* Ag1 As1 O6 W1 (P-31c, #163): r²SCAN elastic constant C$_{11}$ 239 GPa, elastic constant C$_{12}$ 157 GPa, elastic constant C$_{13}$ 40.6 GPa, elastic constant C$_{33}$ 66.4 GPa, elastic constant C$_{44}$ 12.9 GPa, elastic constant C$_{15}$ 2.3 GPa
* Ba2 Ca5 Sr5 (C2/m, #12): r²SCAN ⟨q$_{Bader}$⟩(Ba) 0.53 e, ⟨q$_{Bader}$⟩(Sr) 0.60 e, ⟨q$_{Bader}$⟩(Ca) -0.81 e